Relaxed structures from a DFT study of these cases:
- a Si dangling bond (backed by three O) with added S near the interface of SiO2 on the polar faces of 4H-SiC
- a Si dangling bond (backed by three O) near the interface of SiO2 on the polar faces of 4H-SiC

They can include metastable forms and reference structures, such as a clean host or a free molecule. Learned potentials proposed many of the starting structures, and made any amorphous part.

A periodic cell (C91H7O63SSi120, net moment 1 μB), relaxed in HSE06:
282
Lattice="11.0972 0 0 -0.4268 11.089 0 -0.8096 0.6209 25.9901" pbc="T T T"
C 4.058 4.63 0.514
C 3.165 7.622 0.635
C 7.962 1.046 0.743
C 4.935 1.629 0.657
C 0.967 5.298 0.732
C 6.153 6.861 0.712
C 8.271 9.03 0.711
C 10.849 0.112 0.778
C 1.886 2.379 0.772
C 10.012 3.05 0.802
C 7.031 3.889 0.79
C 9.182 6.067 0.815
C 0.18 8.288 0.815
C 5.304 9.815 0.79
C 2.316 10.559 0.771
Si 3.627 2.894 1.243
Si 2.75 5.849 1.179
Si 5.734 5.127 1.302
Si 4.873 8.084 1.34
Si 7.032 10.326 1.281
Si 1.458 0.66 1.393
Si 6.596 2.174 1.362
Si 0.605 3.577 1.397
Si 8.735 4.319 1.401
Si -0.228 6.583 1.446
Si 7.851 7.32 1.357
Si 1.893 8.817 1.353
Si 9.979 9.498 1.387
Si 4.033 11.041 1.372
Si 9.632 1.364 1.51
C 2.75 5.841 3.13
C 6.593 2.15 3.246
C 3.62 2.896 3.169
C 5.726 5.11 3.202
C 7.874 7.318 3.239
C 4.876 8.071 3.223
C 1.904 8.804 3.239
C 7.033 10.312 3.198
C 4.034 11.035 3.249
C 1.468 0.667 3.27
C 9.601 1.387 3.342
C 0.619 3.607 3.272
C 8.735 4.356 3.271
C -0.222 6.57 3.297
C 9.998 9.52 3.266
Si 5.309 3.386 3.849
Si 2.341 4.124 3.826
Si 4.447 6.34 3.828
Si 6.59 8.571 3.839
Si 6.17 0.428 3.867
Si 3.185 1.178 3.862
Si 0.21 1.894 3.928
Si 8.297 2.632 3.896
Si 10.444 4.843 3.898
Si 7.436 5.594 3.859
Si 1.497 7.07 3.856
Si 9.58 7.803 3.893
Si 3.606 9.306 3.87
Si 0.618 10.024 3.886
Si 8.725 10.749 3.905
C 5.312 3.381 5.747
C 2.344 4.125 5.736
C 7.441 5.596 5.748
C 4.453 6.343 5.73
C 1.494 7.072 5.749
C 6.589 8.565 5.737
C 6.169 0.416 5.757
C 3.184 1.173 5.763
C 0.201 1.897 5.799
C 8.296 2.631 5.774
C 10.443 4.848 5.774
C 9.584 7.806 5.773
C 3.607 9.304 5.763
C 0.621 10.029 5.778
C 8.723 10.754 5.783
Si 1.482 0.668 6.406
Si 9.578 1.395 6.388
Si 6.585 2.137 6.38
Si 3.613 2.893 6.389
Si 0.641 3.628 6.383
Si 8.727 4.361 6.375
Si 5.729 5.111 6.362
Si 2.763 5.843 6.384
Si -0.216 6.578 6.372
Si 7.864 7.328 6.363
Si 4.884 8.067 6.372
Si 1.908 8.797 6.391
Si 10.01 9.531 6.4
Si 7.014 10.277 6.398
Si 4.037 11.026 6.393
C 5.726 5.114 8.244
C -0.211 6.583 8.246
C 7.862 7.335 8.237
C 1.48 0.672 8.293
C 9.577 1.392 8.258
C 6.581 2.128 8.261
C 3.614 2.887 8.286
C 0.647 3.63 8.259
C 8.731 4.359 8.251
C 2.76 5.843 8.28
C 4.887 8.066 8.265
C 1.908 8.798 8.279
C 10.012 9.537 8.282
C 7.014 10.282 8.287
C 4.036 11.023 8.288
Si 10.041 3.107 8.848
Si 6.991 3.86 8.836
Si 9.163 6.117 8.824
Si 7.874 0.92 8.916
Si 4.883 1.654 8.942
Si 1.912 2.403 8.926
Si 4.035 4.61 8.919
Si 1.054 5.348 8.911
Si 6.164 6.833 8.889
Si 3.19 7.567 8.916
Si 0.198 8.302 8.899
Si 8.296 9.048 8.903
Si 5.309 9.786 8.922
Si 2.333 10.525 8.915
Si -0.663 11.268 8.908
C 10.054 3.096 10.707
C 6.983 3.851 10.685
C 9.163 6.124 10.67
C 7.878 0.926 10.825
C 1.91 2.413 10.83
C 4.039 4.612 10.825
C 1.054 5.345 10.819
C 6.166 6.832 10.784
C 3.194 7.569 10.82
C 0.194 8.297 10.786
C 8.295 9.048 10.795
C 5.309 9.786 10.825
C 2.329 10.527 10.801
C -0.667 11.277 10.797
C 4.88 1.654 10.869
Si 8.733 4.357 11.089
Si 1.474 0.678 11.406
Si 5.772 5.095 11.39
Si -0.256 6.563 11.394
Si 7.883 7.301 11.385
Si 1.896 8.801 11.412
Si 10.014 9.545 11.39
Si 7.02 10.283 11.438
Si 9.588 1.429 11.451
Si 6.606 2.168 11.451
Si 3.603 2.905 11.505
Si 0.604 3.623 11.455
Si 2.766 5.846 11.456
Si 4.902 8.061 11.464
Si 4.023 11.001 11.479
C 8.741 4.341 12.811
C 1.478 0.68 13.261
C 5.82 5.085 13.27
C -0.283 6.533 13.293
C 7.902 7.271 13.279
C 1.876 8.798 13.282
C 10.017 9.56 13.257
C 7.02 10.283 13.326
C 9.585 1.455 13.425
C 6.622 2.182 13.381
C 0.563 3.627 13.404
C 2.786 5.862 13.361
C 4.92 8.056 13.406
C 4.02 10.983 13.399
C 3.585 2.927 13.471
Si 10.195 4.794 13.839
Si 7.641 5.438 13.789
Si 9.598 7.816 13.838
Si 8.359 2.884 13.87
Si 4.558 6.299 13.929
Si 1.422 7.075 13.892
Si 0.618 10.047 13.876
Si 8.731 10.777 13.922
Si 6.17 0.434 13.963
Si 3.163 1.149 13.961
Si 0.227 1.874 13.988
Si 5.355 3.421 13.969
Si 2.241 4.201 14.044
Si 6.666 8.529 13.958
Si 3.551 9.217 14.022
C 8.724 4.409 15.127
H 1.259 7.152 15.339
O 9.545 7.946 15.468
O 0.666 10.211 15.519
O 6.059 0.457 15.579
O 2.954 1.022 15.59
O 0.431 1.655 15.649
O 5.542 3.641 15.599
O 4.798 6.157 15.559
O 6.999 8.565 15.587
O 3.295 8.94 15.63
O 8.74 10.517 15.552
O 1.957 4.499 15.654
Si 8.496 9.007 16.117
Si 1.529 0.537 16.212
H 8.71 4.447 16.212
Si 5.173 4.911 16.536
Si 6.234 0.777 17.137
H 10.404 1.737 17.07
Si 2.388 5.133 17.091
O 2.468 6.745 17.084
Si 3.079 8.251 17.096
O 7.459 1.811 17.303
O 3.852 4.521 17.372
O 4.903 1.481 17.749
O 6.215 5.293 17.71
O 4.558 8.264 17.722
O 8.764 8.949 17.683
O 1.223 11.479 17.811
O 10.021 1.518 17.929
O 6.116 10.446 17.862
O 2.075 9.082 18.057
O 1.492 4.593 18.329
Si 8.625 2.157 18.365
O 8.761 3.778 18.477
Si 5.593 9.106 18.607
O 8.947 6.481 18.69
Si 8.392 7.989 18.92
Si 1.474 10.305 18.928
O 6.779 8.084 19.017
Si 4.526 2.219 19.143
O 2.96 2.587 19.251
Si 5.877 5.036 19.314
O 5.423 3.504 19.452
Si 8.727 5.066 19.457
Si 1.855 3.686 19.637
O 0.064 10.009 19.648
O 8.176 1.47 19.761
O 4.876 9.585 19.957
O 7.263 5.182 20.125
O 0.506 2.977 20.179
S 4.489 6.31 20.24
O 2.506 10.642 20.151
O 4.93 1.173 20.293
O 9.043 8.585 20.256
O 9.813 4.851 20.624
Si 4.052 10.764 20.66
Si 10.088 9.68 20.808
O 2.403 4.6 20.89
Si 8.664 1.157 21.263
Si -0.524 3.582 21.286
O 9.242 10.972 21.294
O 9.519 2.458 21.73
O 1.051 6.668 21.77
O -0.239 8.998 22.06
O 7.338 0.922 22.183
Si 1.638 5.215 22.192
O 4.517 10.665 22.209
O 0.396 4.188 22.493
Si 0.198 7.623 22.761
Si 5.619 11.517 23.054
O 9.973 6.786 23.223
O 2.52 5.463 23.523
O 5.217 1.555 23.831
O 1.152 7.916 24.041
O 8.829 4.461 24.129
O 4.138 3.695 24.247
O 9.751 2.031 24.337
O 5.066 5.996 24.328
O 3.933 8.191 24.286
O 6.673 8.246 24.304
O 2.374 10.118 24.349
O 6.169 10.65 24.288
O 2.627 1.585 24.384
O 8.711 10.376 24.358
O -0.002 11.255 24.351
Si 9.589 5.875 24.493
Si 3.68 5.165 24.619
Si 4.085 2.198 24.761
Si 5.313 7.515 24.835
Si 2.437 8.564 24.776
Si 7.313 9.674 24.846
Si 1.497 11.325 24.92
Si 9.629 11.63 24.907
Si 8.793 3.121 25.07
O -0.1 5.668 25.311
O 7.442 2.145 25.357
O 8.553 6.763 25.374
H 0.994 3.008 25.669
H 6.251 4.497 25.686
H -0.649 8.864 25.711
H 4.465 10.448 25.688

A periodic cell (C91H7O63SSi120, charge -1), relaxed in HSE06:
282
Lattice="11.0972 0 0 -0.4268 11.089 0 -0.8096 0.6209 25.9901" pbc="T T T"
C 4.06 4.627 0.521
C 3.167 7.622 0.635
C 7.964 1.046 0.745
C 4.937 1.629 0.661
C 0.967 5.298 0.732
C 6.155 6.861 0.711
C 8.273 9.03 0.711
C 10.851 0.113 0.78
C 1.888 2.38 0.774
C 10.014 3.049 0.806
C 7.033 3.889 0.791
C 9.184 6.067 0.816
C 0.183 8.289 0.816
C 5.306 9.815 0.791
C 2.318 10.56 0.773
Si 3.631 2.895 1.244
Si 2.752 5.848 1.176
Si 5.735 5.128 1.3
Si 4.876 8.083 1.336
Si 7.035 10.325 1.278
Si 1.46 0.66 1.392
Si 6.597 2.174 1.362
Si 0.607 3.578 1.395
Si 8.738 4.319 1.4
Si -0.226 6.583 1.445
Si 7.851 7.32 1.355
Si 1.897 8.817 1.351
Si 9.981 9.499 1.385
Si 4.036 11.041 1.371
Si 9.634 1.364 1.509
C 2.752 5.842 3.131
C 6.596 2.151 3.247
C 3.623 2.896 3.172
C 5.729 5.111 3.203
C 7.877 7.319 3.239
C 4.879 8.072 3.222
C 1.907 8.804 3.239
C 7.036 10.312 3.198
C 1.471 0.667 3.271
C 9.604 1.387 3.343
C 0.622 3.608 3.273
C 8.737 4.357 3.271
C -0.219 6.571 3.298
C 10.001 9.52 3.266
C 4.037 11.035 3.25
Si 5.311 3.387 3.849
Si 2.344 4.125 3.827
Si 4.45 6.341 3.827
Si 6.593 8.571 3.838
Si 6.173 0.428 3.867
Si 3.188 1.178 3.863
Si 0.213 1.895 3.928
Si 8.3 2.633 3.896
Si 10.448 4.843 3.897
Si 7.438 5.595 3.858
Si 1.5 7.071 3.856
Si 9.583 7.803 3.892
Si 3.609 9.306 3.87
Si 0.621 10.025 3.885
Si 8.727 10.749 3.904
C 5.316 3.381 5.748
C 2.348 4.126 5.737
C 7.445 5.597 5.748
C 4.457 6.344 5.73
C 1.498 7.074 5.749
C 6.593 8.567 5.737
C 6.173 0.418 5.757
C 3.188 1.173 5.764
C 0.205 1.897 5.799
C 8.3 2.632 5.774
C 10.447 4.849 5.773
C 9.588 7.808 5.772
C 3.611 9.305 5.763
C 0.625 10.03 5.778
C 8.727 10.755 5.782
Si 1.486 0.669 6.407
Si 9.582 1.396 6.389
Si 6.589 2.138 6.381
Si 3.617 2.894 6.391
Si 0.645 3.629 6.384
Si 8.731 4.362 6.375
Si 5.732 5.112 6.364
Si 2.767 5.845 6.386
Si -0.212 6.579 6.372
Si 7.867 7.329 6.364
Si 4.888 8.068 6.373
Si 1.912 8.799 6.392
Si 10.014 9.532 6.401
Si 7.018 10.278 6.399
Si 4.041 11.027 6.394
C 8.736 4.36 8.249
C 5.73 5.115 8.244
C -0.206 6.584 8.244
C 7.866 7.336 8.236
C 1.485 0.674 8.292
C 9.581 1.394 8.257
C 6.585 2.129 8.261
C 3.619 2.889 8.286
C 0.651 3.631 8.259
C 2.765 5.844 8.28
C 4.892 8.068 8.265
C 1.913 8.8 8.278
C 10.016 9.539 8.281
C 7.018 10.283 8.287
C 4.04 11.025 8.288
Si 6.996 3.861 8.838
Si 9.168 6.119 8.825
Si 7.879 0.921 8.92
Si 4.887 1.656 8.946
Si 1.917 2.406 8.929
Si 10.046 3.109 8.851
Si 4.039 4.612 8.924
Si 1.06 5.349 8.914
Si 6.169 6.835 8.891
Si 3.195 7.568 8.92
Si 0.203 8.304 8.9
Si 8.301 9.05 8.905
Si 5.314 9.787 8.926
Si 2.338 10.526 8.917
Si -0.659 11.27 8.909
C 10.06 3.097 10.706
C 6.989 3.852 10.683
C 9.169 6.125 10.668
C 7.884 0.927 10.825
C 1.917 2.416 10.831
C 4.044 4.614 10.825
C 1.06 5.346 10.817
C 6.171 6.835 10.782
C 3.2 7.571 10.82
C 0.198 8.298 10.782
C 8.3 9.05 10.793
C 5.315 9.788 10.826
C 2.334 10.529 10.799
C -0.662 11.28 10.794
C 4.885 1.657 10.87
Si 8.739 4.358 11.092
Si 1.48 0.681 11.407
Si 5.778 5.098 11.393
Si -0.25 6.564 11.395
Si 7.888 7.303 11.388
Si 1.901 8.803 11.413
Si 10.02 9.547 11.39
Si 7.025 10.285 11.445
Si 9.594 1.431 11.456
Si 6.612 2.169 11.457
Si 3.608 2.91 11.517
Si 0.61 3.626 11.46
Si 2.772 5.848 11.464
Si 4.909 8.063 11.472
Si 4.027 11.003 11.484
C 8.747 4.342 12.812
C 10.023 9.563 13.25
C 1.485 0.684 13.258
C 5.827 5.087 13.262
C -0.275 6.534 13.287
C 7.909 7.272 13.275
C 1.879 8.8 13.275
C 7.026 10.286 13.329
C 9.591 1.457 13.424
C 6.629 2.182 13.379
C 0.569 3.629 13.402
C 2.792 5.866 13.363
C 4.929 8.059 13.408
C 4.025 10.985 13.397
C 3.591 2.934 13.481
Si 10.201 4.796 13.842
Si 7.646 5.439 13.791
Si 9.606 7.817 13.832
Si 8.364 2.887 13.875
Si 4.568 6.299 13.939
Si 1.428 7.08 13.898
Si 0.624 10.051 13.874
Si 8.738 10.778 13.925
Si 6.172 0.437 13.974
Si 3.17 1.153 13.965
Si 0.234 1.877 13.991
Si 5.369 3.426 13.98
Si 6.677 8.53 13.968
Si 3.554 9.217 14.027
Si 2.239 4.212 14.067
C 8.731 4.414 15.128
H 1.259 7.163 15.342
O 9.566 7.945 15.454
O 0.664 10.219 15.512
O 8.76 10.515 15.549
O 6.045 0.464 15.582
O 2.958 1.019 15.588
O 0.442 1.661 15.644
O 5.596 3.652 15.59
O 4.82 6.152 15.552
O 7.03 8.564 15.587
O 3.273 8.934 15.617
O 1.913 4.527 15.658
Si 8.526 9.006 16.127
Si 1.534 0.539 16.216
H 8.713 4.452 16.213
Si 5.205 4.911 16.555
H 10.405 1.759 17.093
Si 2.408 5.132 17.11
O 2.503 6.745 17.063
Si 3.105 8.251 17.106
Si 6.242 0.763 17.154
O 7.459 1.813 17.282
O 3.848 4.453 17.287
O 6.217 5.321 17.713
O 4.597 8.341 17.661
O 8.856 8.936 17.676
O 4.909 1.43 17.793
O 6.183 10.435 17.838
O 1.225 11.477 17.808
O 10.003 1.498 17.929
O 2.085 9.082 18.051
Si 8.609 2.157 18.361
O 1.517 4.605 18.353
O 8.762 3.768 18.47
Si 5.63 9.104 18.613
O 8.957 6.458 18.673
Si 8.439 7.973 18.909
Si 1.499 10.307 18.928
O 6.85 8.135 18.989
Si 4.555 2.261 19.157
O 2.97 2.587 19.241
O 5.475 3.524 19.38
Si 5.776 5.146 19.365
Si 8.673 5.055 19.457
Si 1.867 3.678 19.657
O 0.093 10.022 19.659
O 8.164 1.449 19.751
O 4.931 9.672 19.932
O 7.233 5.183 20.128
S 4.425 6.394 20.118
O 2.531 10.655 20.141
O 0.485 2.974 20.157
O 9.109 8.547 20.249
O 4.92 1.235 20.351
O 9.776 4.838 20.621
Si 4.075 10.804 20.651
Si -0.986 9.672 20.803
O 2.364 4.487 20.977
Si 8.664 1.141 21.247
Si -0.543 3.579 21.268
O 9.237 10.948 21.286
O 9.518 2.434 21.724
O 1.049 6.644 21.788
O -0.213 9.005 22.069
O 7.349 0.906 22.19
Si 1.614 5.179 22.211
O 4.515 10.665 22.211
O 0.332 4.189 22.513
Si 0.207 7.618 22.755
Si 5.621 11.51 23.045
O 9.97 6.804 23.233
O 2.468 5.43 23.573
O 5.226 1.545 23.845
O 1.152 7.913 24.049
O 8.814 4.469 24.141
O 9.752 2.036 24.344
O 4.158 3.696 24.262
O 5.052 5.997 24.335
O 3.939 8.205 24.293
O 6.68 8.241 24.31
O 6.168 10.647 24.292
O 2.63 1.59 24.391
O 2.374 10.12 24.354
O 8.715 10.376 24.364
O -0.001 11.261 24.356
Si 9.589 5.88 24.487
Si 3.669 5.16 24.616
Si 4.093 2.196 24.759
Si 5.312 7.515 24.826
Si 2.438 8.564 24.77
Si 7.313 9.672 24.842
Si 1.5 11.329 24.919
Si 9.629 11.633 24.905
Si 8.791 3.125 25.069
O -0.106 5.659 25.316
O 7.443 2.147 25.362
O 8.561 6.771 25.379
H 0.998 3.011 25.67
H 6.25 4.497 25.687
H -0.645 8.863 25.712
H 4.468 10.449 25.689

A periodic cell (C91H7O63SSi120, charge +1, net moment 2 μB), relaxed in HSE06:
282
Lattice="11.0972 0 0 -0.4268 11.089 0 -0.8096 0.6209 25.9901" pbc="T T T"
C 4.057 4.63 0.51
C 3.165 7.623 0.63
C 7.963 1.046 0.736
C 4.934 1.63 0.654
C 0.965 5.296 0.723
C 6.154 6.861 0.708
C 8.272 9.031 0.707
C 10.85 0.112 0.774
C 1.885 2.38 0.768
C 10.011 3.049 0.798
C 7.029 3.888 0.785
C 9.184 6.065 0.806
C 0.182 8.289 0.811
C 5.303 9.816 0.786
C 2.316 10.561 0.767
Si 3.626 2.896 1.238
Si 2.75 5.852 1.173
Si 5.732 5.129 1.296
Si 4.873 8.085 1.334
Si 1.895 8.82 1.347
Si 7.031 10.327 1.274
Si 1.457 0.661 1.387
Si 6.592 2.174 1.357
Si 0.602 3.576 1.392
Si 8.734 4.317 1.395
Si -0.228 6.588 1.443
Si 7.849 7.325 1.352
Si 9.978 9.501 1.382
Si 4.032 11.043 1.366
Si 9.631 1.364 1.505
C 2.749 5.841 3.126
C 6.594 2.149 3.241
C 3.62 2.896 3.166
C 5.726 5.109 3.198
C 7.876 7.317 3.235
C 4.876 8.071 3.219
C 1.905 8.804 3.236
C 7.034 10.312 3.194
C 4.035 11.034 3.245
C 1.468 0.667 3.267
C 9.601 1.387 3.339
C 0.618 3.607 3.269
C 8.735 4.356 3.267
C -0.222 6.57 3.293
C 9.999 9.52 3.263
Si 5.307 3.387 3.845
Si 2.341 4.125 3.823
Si 4.446 6.341 3.824
Si 6.589 8.572 3.835
Si 6.169 0.428 3.864
Si 3.184 1.178 3.859
Si 0.209 1.895 3.925
Si 8.296 2.632 3.893
Si 10.443 4.843 3.894
Si 7.434 5.594 3.855
Si 1.498 7.073 3.853
Si 9.579 7.805 3.89
Si 3.605 9.307 3.867
Si 0.618 10.026 3.883
Si 8.724 10.75 3.901
C 5.313 3.379 5.744
C 2.345 4.124 5.734
C 7.442 5.595 5.745
C 4.454 6.342 5.727
C 1.495 7.072 5.747
C 6.59 8.565 5.733
C 6.171 0.415 5.755
C 3.185 1.171 5.76
C 0.202 1.896 5.797
C 8.297 2.63 5.772
C 10.444 4.848 5.771
C 9.585 7.806 5.77
C 3.608 9.303 5.76
C 0.623 10.028 5.775
C 8.724 10.752 5.78
Si 1.484 0.666 6.404
Si 9.581 1.393 6.386
Si 6.587 2.135 6.378
Si 3.615 2.89 6.388
Si 0.642 3.627 6.382
Si 8.729 4.359 6.373
Si 5.73 5.109 6.36
Si 2.765 5.841 6.383
Si -0.213 6.576 6.37
Si 7.866 7.325 6.362
Si 4.886 8.065 6.371
Si 1.91 8.796 6.39
Si 10.013 9.53 6.4
Si 7.017 10.275 6.397
Si 4.039 11.024 6.392
C 8.731 4.359 8.248
C 5.726 5.114 8.242
C -0.21 6.583 8.244
C 7.862 7.335 8.235
C 1.481 0.672 8.292
C 9.577 1.392 8.257
C 6.581 2.127 8.259
C 3.615 2.887 8.285
C 0.647 3.63 8.258
C 2.761 5.843 8.278
C 4.888 8.065 8.264
C 1.909 8.798 8.278
C 10.012 9.537 8.281
C 7.014 10.281 8.286
C 4.036 11.023 8.286
Si 6.993 3.857 8.837
Si 9.166 6.116 8.825
Si 7.876 0.918 8.919
Si 4.885 1.652 8.944
Si 1.914 2.401 8.929
Si 10.043 3.105 8.851
Si 4.036 4.608 8.922
Si 1.057 5.346 8.914
Si 6.166 6.831 8.891
Si 3.192 7.565 8.919
Si 0.201 8.3 8.902
Si 8.299 9.046 8.905
Si 5.311 9.783 8.925
Si 2.335 10.523 8.917
Si -0.66 11.267 8.91
C 10.056 3.094 10.709
C 6.982 3.85 10.683
C 9.164 6.124 10.669
C 7.879 0.925 10.825
C 1.911 2.413 10.83
C 4.04 4.611 10.824
C 1.055 5.344 10.819
C 6.167 6.832 10.783
C 3.195 7.569 10.819
C 0.194 8.297 10.786
C 8.295 9.048 10.794
C 5.31 9.785 10.825
C 2.329 10.526 10.8
C -0.667 11.278 10.796
C 4.88 1.653 10.869
Si 8.729 4.36 11.092
Si 1.472 0.68 11.411
Si 5.771 5.098 11.395
Si -0.258 6.564 11.4
Si 7.881 7.303 11.39
Si 1.895 8.802 11.418
Si 10.012 9.546 11.396
Si 7.018 10.284 11.444
Si 9.586 1.429 11.46
Si 6.605 2.169 11.457
Si 3.602 2.907 11.512
Si 0.603 3.625 11.463
Si 2.765 5.848 11.462
Si 4.901 8.063 11.471
Si 4.021 11.002 11.485
C 8.744 4.337 12.813
C 1.48 0.68 13.262
C 5.823 5.083 13.27
C -0.282 6.532 13.294
C 7.904 7.269 13.28
C 1.877 8.797 13.283
C 10.018 9.559 13.259
C 7.021 10.282 13.327
C 9.586 1.453 13.427
C 6.624 2.181 13.382
C 0.565 3.626 13.405
C 2.788 5.861 13.362
C 4.922 8.055 13.407
C 4.021 10.981 13.4
C 3.586 2.927 13.472
Si 10.195 4.795 13.846
Si 7.642 5.438 13.794
Si 9.598 7.816 13.845
Si 8.358 2.884 13.877
Si 4.56 6.299 13.935
Si 1.422 7.076 13.899
Si 0.619 10.048 13.882
Si 8.731 10.776 13.93
Si 6.169 0.433 13.97
Si 3.163 1.149 13.967
Si 0.228 1.874 13.996
Si 5.356 3.421 13.976
Si 6.667 8.529 13.964
Si 3.551 9.216 14.03
Si 2.24 4.203 14.052
C 8.723 4.411 15.13
H 1.258 7.152 15.345
O 9.545 7.946 15.471
O 0.666 10.214 15.521
O 6.057 0.456 15.582
O 2.954 1.021 15.592
O 5.546 3.644 15.6
O 4.804 6.157 15.56
O 7.002 8.564 15.588
O 3.294 8.936 15.632
O 8.741 10.515 15.555
O 0.434 1.657 15.65
O 1.951 4.502 15.655
Si 8.496 9.006 16.126
Si 1.53 0.537 16.22
H 8.707 4.45 16.215
Si 5.174 4.911 16.543
Si 6.237 0.775 17.144
H 10.411 1.747 17.085
Si 2.385 5.132 17.098
O 2.468 6.745 17.081
Si 3.079 8.25 17.103
O 7.463 1.808 17.299
O 3.849 4.518 17.368
O 6.214 5.293 17.715
O 4.56 8.263 17.721
O 8.766 8.949 17.689
O 4.905 1.478 17.753
O 1.224 11.48 17.816
O 10.021 1.514 17.936
O 6.12 10.441 17.86
O 2.074 9.083 18.057
O 1.49 4.59 18.332
Si 8.624 2.157 18.367
O 8.761 3.779 18.472
Si 5.595 9.104 18.61
O 8.947 6.48 18.689
Si 8.392 7.986 18.927
Si 1.472 10.303 18.934
O 6.779 8.081 19.019
Si 4.527 2.217 19.148
O 2.96 2.585 19.25
Si 5.879 5.034 19.321
O 5.422 3.503 19.454
Si 8.73 5.064 19.456
Si 1.854 3.681 19.639
O 0.061 10.008 19.646
O 8.169 1.472 19.762
O 4.875 9.585 19.956
O 7.267 5.179 20.128
O 0.508 2.971 20.183
S 4.491 6.31 20.245
O 2.503 10.639 20.156
O 4.928 1.171 20.299
O 9.043 8.582 20.262
O 9.818 4.85 20.621
Si 4.05 10.762 20.662
Si 10.085 9.682 20.808
O 2.402 4.598 20.891
Si 8.662 1.158 21.262
Si -0.525 3.58 21.286
O 9.24 10.973 21.294
O 9.516 2.459 21.733
O 1.053 6.671 21.768
O -0.238 9.005 22.062
O 7.339 0.921 22.187
Si 1.635 5.215 22.187
O 4.515 10.66 22.211
O 0.392 4.191 22.495
Si 0.198 7.627 22.754
Si 5.619 11.514 23.05
O 9.973 6.79 23.218
O 2.516 5.464 23.522
O 5.218 1.551 23.834
O 1.149 7.917 24.04
O 8.824 4.463 24.128
O 4.141 3.696 24.246
O 9.751 2.031 24.336
O 5.069 5.994 24.327
O 3.935 8.191 24.283
O 6.679 8.242 24.303
O 2.379 10.12 24.348
O 6.167 10.648 24.29
O -0.002 11.252 24.349
O 2.624 1.589 24.383
O 8.713 10.374 24.356
Si 9.588 5.876 24.481
Si 3.679 5.166 24.609
Si 4.084 2.197 24.753
Si 5.314 7.515 24.826
Si 2.438 8.564 24.766
Si 7.313 9.673 24.838
Si 1.498 11.326 24.912
Si 9.63 11.628 24.898
Si 8.792 3.121 25.062
O -0.103 5.672 25.31
O 7.441 2.143 25.356
O 8.559 6.766 25.374
H 0.993 3.009 25.664
H 6.25 4.495 25.681
H -0.647 8.864 25.707
H 4.466 10.448 25.684
